Simulation summary

* Al₂GaN₃ (space group P4/nmm): DFT-r2SCAN unit-cell parameter a 2.898 angstrom, cell length c 12.34 angstrom, ρ 5.312 g/cm³, mean nearest-neighbor separation 2.014 angstrom, shortest center-to-vertex distance in the N coordination polyhedron 1.993 angstrom, maximum first-shell N–neighbour separation r_max 2.176 angstrom
* AlBP2 (space group P-4m2), at 4 GPa: DFT-r2SCAN unit-cell parameter a 3.445 angstrom, cell length c 5.169 angstrom, ρ 2.700 g/cm³, mean nearest-neighbor separation 2.096 angstrom, shortest center-to-vertex distance in the B coordination polyhedron 2.032 angstrom, maximum first-shell B–neighbour separation r_max 2.032 angstrom
* Al₂NP (space group R3m), -4.5% isotropic strain within the (0001) plane: DFT-r2SCAN unit-cell parameter a 3.302 angstrom, cell length c 17.72 angstrom, ρ 2.946 g/cm³, mean nearest-neighbor separation 1.997 angstrom, shortest center-to-vertex distance in the P coordination polyhedron 2.214 angstrom, maximum first-shell P–neighbour separation r_max 2.331 angstrom
* InAgAu₄ (space group C2/m): DFT-r2SCAN unit-cell parameter a 5.001 angstrom, b 9.040 angstrom, cell length c 4.990 angstrom, ρ 15.47 g/cm³, mean nearest-neighbor separation 2.909 angstrom, conventional unit cell angle β 105.9 deg
* W₂YLaN₆ (space group Amm2): DFT-r2SCAN unit-cell parameter a 6.174 angstrom, b 3.482 angstrom, cell length c 13.47 angstrom, ρ 7.794 g/cm³, mean nearest-neighbor separation 1.969 angstrom
* Ga4PAsSb2 (space group Pmm2), +1.5% uniaxial strain along [010]: DFT-HSE06 unit-cell parameter a 4.140 angstrom, b 8.408 angstrom, cell length c 5.822 angstrom, ρ 5.149 g/cm³, mean nearest-neighbor separation 2.493 angstrom, shortest center-to-vertex distance in the As coordination polyhedron 2.493 angstrom
* AgYSe₂ (space group C2/m), -1% isotropic strain within the (010) plane: DFT-r2SCAN unit-cell parameter a 15.42 angstrom, b 4.219 angstrom, cell length c 7.145 angstrom, ρ 5.686 g/cm³, mean nearest-neighbor separation 2.691 angstrom, shortest center-to-vertex distance in the Y coordination polyhedron 2.859 angstrom; vs observed: unstrained AgYSe2 (orthorhombic, AgErSe2 type, P212121): density 5.79 g/cm³ (X-ray density)
* ZnCuAgGeTe₄ (space group I-4), -1.5% isotropic strain within the (001) plane: DFT-r2SCAN unit-cell parameter a 6.038 angstrom, cell length c 12.51 angstrom, ρ 5.968 g/cm³, mean nearest-neighbor separation 2.601 angstrom, shortest center-to-vertex distance in the Te coordination polyhedron 2.553 angstrom, maximum first-shell Te–neighbour separation r_max 2.733 angstrom
* SnIn₂Rh₂ (space group P-3m1), +1.5% isotropic strain within the (0001) plane: DFT-r2SCAN unit-cell parameter a 4.526 angstrom, cell length c 5.493 angstrom, ρ 9.442 g/cm³, mean nearest-neighbor separation 2.731 angstrom, shortest center-to-vertex distance in the Rh coordination polyhedron 2.728 angstrom, maximum first-shell Rh–neighbour separation r_max 3.045 angstrom
* sphalerite (ZnS): DFT-r2SCAN unit-cell parameter a 5.387 angstrom, ρ 4.139 g/cm³, mean nearest-neighbor separation 2.333 angstrom, avg. distance from S to its 4 NNs 2.333 angstrom; vs observed: a = 5.4 Å (sphalerite), density 4 g/cm³ (sphalerite, specific gravity)
* Pt₂Co₅Mn (space group I4/mmm): DFT-r2SCAN unit-cell parameter a 5.225 angstrom, cell length c 7.384 angstrom, ρ 12.19 g/cm³, mean nearest-neighbor separation 2.612 angstrom
* Zr2GaC (space group C2/m): DFT-r2SCAN unit-cell parameter a 5.770 angstrom, b 3.331 angstrom, cell length c 7.278 angstrom, ρ 6.503 g/cm³, mean nearest-neighbor separation 2.466 angstrom, avg. distance from Ga to its 12 NNs 3.141 angstrom